{"compound": "rhombohedral Br6K2RbTl", "space_group": "R3", "method": "HSE06", "computed least direct gap [eV]": 2.99, "computed band gap with spin-orbit coupling [eV]": 2.81, "computed least direct gap with spin-orbit coupling [eV]": 2.87}
{"compound": "monoclinic BTeTi3", "space_group": "P2_1/m", "method": "r2SCAN", "plasma frequency [eV]": 2.70, "rms Fermi velocity [×10⁵ m/s]": 2.58, "resistivity times mean free path [×10⁻¹⁶ Ω m²]": 18.9, "lowest plasma frequency [eV]": 2.23, "highest plasma frequency [eV]": 3.26, "resistivity times mean free path along best axis [×10⁻¹⁶ Ω m²]": 13.5}
{"compound": "orthorhombic CoNiV", "space_group": "Cmcm", "method": "r2SCAN", "largest spin moment within a sphere [μB]": 1.45}
{"compound": "rhombohedral B12Ba7Ir12", "space_group": "R-3m", "system": "iridium-193 Mössbauer spectra", "method": "r2SCAN", "mean isomer shift against Ir metal [mm/s]": 0.83}
{"compound": "monoclinic O12TaTi5", "space_group": "C2/m", "method": "r2SCAN+U", "elastic constant (C11) [GPa]": 425, "elastic constant (C12) [GPa]": 91.2, "elastic constant (C13) [GPa]": 191, "elastic constant (C22) [GPa]": 476, "elastic constant (C23) [GPa]": 106, "elastic constant (C33) [GPa]": 425}
{"compound": "monoclinic Mg11PtSr", "space_group": "C2/m", "method": "r2SCAN", "volume [Å³ per atom]": 23.1}
{"compound": "monoclinic Bi2Rb3Se6U", "space_group": "C2/m", "method": "r2SCAN+rVV10", "energy of formation [eV per atom]": -1.16}
{"compound": "monoclinic Ag2K2PuS4", "space_group": "C2/m", "method": "r2SCAN", "electron mass (along b) [m_e]": 2.9, "electron mass (along a) [m_e]": 14}
{"compound": "CaAg2", "space_group": "Imma", "method": "r2SCAN", "width of hyperbolic range [eV]": 0.00, "mean interband ε2 from 800 to 2500 nm": 25}
{"compound": "tetragonal CoGa3Ir2", "space_group": "P4/mmm", "method": "r2SCAN", "field gradient Vzz (Co) [×10²¹ V/m²]": 1.36, "field gradient's asymmetry (Co)": 0.00, "quadrupole coupling size (Co) [MHz]": 13.8, "highest NQR line (Co) [MHz]": 2.97}
{"compound": "LaPSe4", "space_group": "P21/m", "method": "r2SCAN+rVV10", "nearest neighbours (P–Se) [Å]": 2.16, "nearest neighbours (La–Se) [Å]": 2.98}
{"compound": "orthorhombic B7NiY3", "space_group": "Cmcm", "method": "r2SCAN", "nearest neighbours (B–B) [Å]": 1.72, "nearest neighbours (Ni–B) [Å]": 2.25, "nearest neighbours (Y–B) [Å]": 2.61}
{"compound": "orthorhombic CaRh3Sn6", "space_group": "Cmcm", "method": "r2SCAN", "states at the Fermi level [per eV per atom]": 0.33}
{"compound": "hexagonal Mo2SeTe3", "space_group": "P-6m2", "method": "r2SCAN+rVV10 shifted to the HSE06 gap", "computed onset above band gap [eV]": 0.81, "onset of direct absorption at 10 per μm [eV]": 1.61, "direct absorption at 589 nm [per μm]": 34, "efficiency of an ideal solar cell 0.5 μm thick by direct absorption [%]": 8.3}
{"compound": "Sc2Pt2In3Al", "space_group": "Cm", "method": "r2SCAN", "interband ε2 (3 eV)": 14, "interband ε2 (5 eV)": 9.1}
{"compound": "triclinic Br10OTa2Te4", "space_group": "P-1", "method": "r2SCAN+rVV10", "shear modulus [GPa]": 7.4, "Young's modulus [GPa]": 19.4, "Poisson ratio": 0.32, "density [g/cm³]": 5.30, "hydrostatic bulk modulus [GPa]": 16.2, "universal anisotropy index": 2.3}
{"compound": "monoclinic IrSbSe", "space_group": "P2_1/c", "method": "r2SCAN shifted to the HSE06 gap", "refractive index at long wavelengths": 3.78, "electronic permittivity": 14.3, "refractive index at 589 nm": 4.78, "birefringence at long wavelengths": 0.130, "birefringence at 589 nm": 0.539, "onset of direct absorption at 1 per μm [eV]": 1.69}
{"compound": "triclinic GaPd8Se2", "space_group": "P-1", "method": "r2SCAN", "states at the Fermi level per eV per atom of its element (Pd 4d)": 0.36, "states at the Fermi level per eV per atom of its element (Ga 4s)": 0.070, "states at the Fermi level per eV per atom of its element (Ga 4p)": 0.27, "states at the Fermi level per eV per atom of its element (Se 4p)": 0.55}
{"compound": "monoclinic Cd3Ge2K2S8", "space_group": "C2", "method": "r2SCAN+rVV10 shifted to the HSE06 gap", "onset of direct absorption at 1 per μm [eV]": 3.28, "computed onset above band gap [eV]": 0.45, "onset of direct absorption at 10 per μm [eV]": 3.96, "direct absorption at 589 nm [per μm]": 0.00, "efficiency of an ideal solar cell 0.5 μm thick by direct absorption [%]": 2.3}
{"compound": "tetragonal NbZn12", "space_group": "I4/mmm", "method": "r2SCAN", "bulk modulus [GPa]": 113}
{"compound": "monoclinic Mn3O16P4Sn", "space_group": "Pm", "method": "r2SCAN+U", "elastic constant (C46) [GPa]": 1.6}
{"compound": "monoclinic Co2F8MgSr", "space_group": "P2/m", "method": "r2SCAN+U", "mean Bader charge (Sr) [e]": 1.72, "mean Bader charge (Mg) [e]": 1.80, "mean Bader charge (Co) [e]": 1.55, "mean Bader charge (F) [e]": -0.83}
{"compound": "La5Mg8Sn8", "space_group": "C2/m", "method": "r2SCAN", "remark": "metallic, and in good metals electrons carry most of the heat", "bulk over shear modulus": 1.48, "longitudinal sound speed [km/s]": 4.39, "transverse sound speed [km/s]": 2.61, "mean sound speed [km/s]": 2.89, "Debye temperature [K]": 283, "minimum lattice thermal conductivity [W/(m K)]": 0.58}
{"compound": "monoclinic LiS6Sb2Tl3", "space_group": "C2/m", "method": "r2SCAN", "states at Fermi level with spin-orbit coupling [per eV per atom]": 0.43}